Simulation summary

Ti8CN4 (space group R-3m), neutral missing nitrogen atom (site 2 of 2), periodic cell with 26 atoms by r²SCAN -> density of states within about 0.4 eV of the Fermi energy 0.588 states/eV per atom
V-Pd-Ag compound VPdAg (space group C2/c) by WC -> density of states within about 0.4 eV of the Fermi energy 0.854 states/eV per atom
Zr-Ti-Nb-Bi compound Zr4Ti2NbBi (space group Amm2) by r²SCAN -> density of states within about 0.4 eV of the Fermi energy 1.097 states/eV per atom, Voigt–Reuss–Hill shear modulus 26.75 GPa, E_VRH 73.92 GPa, Ti6NbBi–Zr6NbBi mixing energy (Amm2 endmembers as reference) 8.105 meV per atom, polycrystalline Poisson's ratio ν (Hill average) 0.382, polycrystalline longitudinal sound velocity 4.330 km/s
Y2Au2Pb (space group P42/mnm), (100) surface, 15.9 Å film by HSE06 -> density of states within about 0.4 eV of the Fermi energy 0.441 states/eV per atom
ordered ZrIn0.5Al0.5 (space group I-4m2), vanadium dopant on a zirconium site (site 1 of 2), site fraction 1/18 by r²SCAN -> density of states within about 0.4 eV of the Fermi energy 0.567 states/eV per atom
Mo-Pt-Cu compound MoPt9Cu2 (space group P4/mmm), neutral missing molybdenum atom, periodic cell with 48 atoms by OFR2 -> density of states within about 0.4 eV of the Fermi energy 0.966 states/eV per atom
Co-Ni-Cu compound CoNiCu2 (space group P-6m2), iron dopant on a nickel site, site fraction 1/9 by PBEsol -> density of states within about 0.4 eV of the Fermi energy 0.977 states/eV per atom, DOS spin polarization near E_F -50.10 %, highest spin moment of any atom 2.741 μB
Sc-Ag-Ga compound ScAgGa (space group P31m), gold dopant on a silver site (next to 3 Ga and 6 Sc), site fraction 1/9 by vdW-DF-C09 -> density of states within about 0.4 eV of the Fermi energy 0.476 states/eV per atom
zirconium molybdenum germanide ZrMoGe (space group Pnma) by TM -> density of states within about 0.4 eV of the Fermi energy 0.478 states/eV per atom
zirconium lead oxide Zr6Pb2O (space group P4/mnc), neutral missing lead atom, periodic cell with 36 atoms by PBEsol -> density of states within about 0.4 eV of the Fermi energy 0.842 states/eV per atom
Ti2AlC MAX phase (space group P63/mmc), Fe substituting for Al, 1 in 8 by r²SCAN+rVV10 -> density of states within about 0.4 eV of the Fermi energy 0.468 states/eV per atom, DOS spin polarization near E_F -2.56 %, total magnetization of the cell 2.033 μB, highest spin moment of any atom 2.982 μB
ordered Hf0.75Zr0.25Sb0.5As0.5 (space group P3m1), neutral missing hafnium atom (site 3 of 3), periodic cell with 32 atoms by PBEsol -> density of states within about 0.4 eV of the Fermi energy 0.429 states/eV per atom
tungsten arsenide WAs2 (space group C2/m) by r²SCAN+rVV10 -> density of states within about 0.4 eV of the Fermi energy 0.370 states/eV per atom
Ru-Co-Cu compound RuCo5Cu2 (space group P-6m2) by HSE06 (remark: doubtful: the cells may be in different spin or electronic states, so their differences needn't come from the stated change) -> density of states within about 0.4 eV of the Fermi energy 0.448 states/eV per atom, DOS spin polarization near E_F -41.65 %, highest spin moment of any atom 2.162 μB
Nb3MoCo8 (space group P3m1) by HSE06 -> density of states within about 0.4 eV of the Fermi energy 0.529 states/eV per atom, DOS spin polarization near E_F -8.02 %, highest spin moment of any atom 2.171 μB
Ti-Ru-Pt compound Ti2RuPt5 (space group Pbam), neutral titanium-on-platinum antisite defect (site 3 of 3), periodic cell with 32 atoms by HSE12s -> density of states within about 0.4 eV of the Fermi energy 0.369 states/eV per atom
La-Au-In compound LaAu3In4 (space group P4/mmm) by r²SCAN -> density of states within about 0.4 eV of the Fermi energy 0.411 states/eV per atom
Ta3NiS6 (space group P6322), Sn substituting for Ni, 1 in 4 by PBEsol -> density of states within about 0.4 eV of the Fermi energy 0.449 states/eV per atom, DOS spin polarization near E_F 0.85 %, total magnetization of the cell 3.931 μB, highest spin moment of any atom 0.693 μB
Sr-Ag compound Sr3Ag11 (space group C2/m) by HISS -> density of states within about 0.4 eV of the Fermi energy 0.284 states/eV per atom
niobium vanadium carbide NbV2C (space group Cmcm) by PBEsol -> density of states within about 0.4 eV of the Fermi energy 0.530 states/eV per atom
Co5PdNi6 (space group Cmmm) by r²SCAN -> density of states within about 0.4 eV of the Fermi energy 0.877 states/eV per atom, DOS spin polarization near E_F -68.03 %, highest spin moment of any atom 2.081 μB
ordered PtSSe0.5Te0.5 (space group P3m1), antimony dopant on a tellurium site (site 2 of 2), site fraction 1/6 by rVV10 -> density of states within about 0.4 eV of the Fermi energy 0.267 states/eV per atom
SrRh2SiAs (space group I4mm) by HSE06 -> density of states within about 0.4 eV of the Fermi energy 0.370 states/eV per atom
ordered Co3Al1.5Ga2.5 (space group Pm) by HISS -> density of states within about 0.4 eV of the Fermi energy 0.424 states/eV per atom
Mg-Zr-Ga compound Mg3Zr2Ga3 (space group Pmmm), cadmium dopant on a magnesium site (site 1 of 3), site fraction 1/12 by HSE12 -> density of states within about 0.4 eV of the Fermi energy 0.263 states/eV per atom
hafnium molybdenum germanide Hf5Mo5Ge6 (space group P321), neutral missing hafnium atom (15-fold site), periodic cell with 32 atoms by PBEsol -> density of states within about 0.4 eV of the Fermi energy 0.622 states/eV per atom
barium lanthanum ruthenium oxide Ba4LaRu3O12 (space group R-3m), iron dopant on a ruthenium site (site 1 of 2), site fraction 1/6 by PBEsol (remark: not the ground state; doubtful) -> density of states within about 0.4 eV of the Fermi energy 0.445 states/eV per atom, DOS spin polarization near E_F -17.47 %, total magnetization of the cell 7.797 μB, highest spin moment of any atom 1.100 μB
LaYBC2 (space group I4mm), neutral lanthanum-on-yttrium antisite defect, periodic cell with 25 atoms by SCAN+rVV10 -> density of states within about 0.4 eV of the Fermi energy 0.260 states/eV per atom
Hf-Rh-Ag compound HfRh2Ag (space group P4/mmm), neutral missing silver atom, periodic cell with 32 atoms by r²SCAN+SOC -> density of states within about 0.4 eV of the Fermi energy 0.853 states/eV per atom
Au-Ag compound AuAg5 (space group P-62m), zinc dopant on a silver site (next to 9 Ag and 3 Au), site fraction 1/30 by r²SCAN+SOC (remark: doubtful) -> density of states within about 0.4 eV of the Fermi energy 0.283 states/eV per atom
Rh-Pd compound RhPd7 (space group Fm-3m), platinum dopant on a rhodium site, site fraction 1/4 by PBEsol -> density of states within about 0.4 eV of the Fermi energy 1.685 states/eV per atom
Y-Co-Ga compound YCoGa5 (space group P4/mmm), iron dopant on a cobalt site, site fraction 1/4 by r²SCAN -> density of states within about 0.4 eV of the Fermi energy 0.309 states/eV per atom